1. ScRhGe (space group P-62m): HISS mean atomic volume 16.2 Å3/atom
2. Cd2MgO3 (space group P3m1, trigonal): PET-OMAD-S (machine-learned potential) mean atomic volume 14.8 Å3/atom
3. GaHgSbTe (space group R3m, rhombohedral): SevenNet-l3i5 (machine-learned potential) mean atomic volume 33.2 Å3/atom
4. ordered Cu2Hf0.5Zr0.5Se3 (space group Pm, monoclinic), -0.8% uniaxial strain along [010]: PET-OMAD-S+D3(BJ) (machine-learned potential) mean atomic volume 19.2 Å3/atom
5. ordered CuInTe1.5S0.5 (space group C2, monoclinic): PBEsol E_f -0.28 eV/atom
6. Sc2Sn3N4 (space group P-3m1): PBEsol near-Fermi-level density of states (DOS, window half-width ≈ 0.2 eV) 0.141 states/eV per atom
7. RuNiGe2 (space group P21/m, monoclinic): PBEsol mean atomic volume 13.5 Å3/atom
8. Cs3H2F (space group Cmcm, orthorhombic): r2SCAN median energy of optical transitions 9.878 eV